DFT results

ThCr2Si2-type BaRh$_2$As$_2$ was studied in r2SCAN, where its mean atomic volume equals 21.4 Å³ per atom.